Computed values

At the r2SCAN+D4 level, CsRb4Cl5 (Immm) shows a mean atomic volume of 37 Å3/atom.

At the r2SCAN level, tetragonal Y2Sb (P4/nmm) shows a ρλ along the c-axis of 103.4 10⁻¹⁶ Ω m².

At the LDA level, monoclinic BaCa3Zn4Ge4 (C2/m) shows a DOS near EF (about ±0.4 eV) of 0.272 states/eV per atom.

At the HSEsol level, cubic Ti4C (Pm-3m) shows a DOS near EF (about ±0.4 eV) of 1.059 states/eV per atom and a highest Gamma-point phonon wavenumber of the calculated cell of 637.8 1/cm.

According to HSE06, tetragonal La3MgN (P4/mmm) has a computed band-gap energy of 0.0 eV.

According to r2SCAN, tetragonal K2Mg2PBi (P4mm) has an effective mass of electrons of 0.17 mₑ.

At the HSE06 level, Sr2Li2HfSe5 (C2/m) shows a computed direct band gap of 1.879 eV and a directionally averaged hole effective mass (harmonic mean) of 0.469 mₑ.

According to PBEsol, orthorhombic Ca2MoCuN2 (Pmmm) (remark: doubtful: it relaxed to a cell whose proportions differ from the given one's by over 8%) has an aggregate compressional wave velocity VP of 6.120 km s⁻¹, a polycrystalline transverse sound velocity of 3.445 km s⁻¹ and an elastic Debye temperature θD of 453.0 K.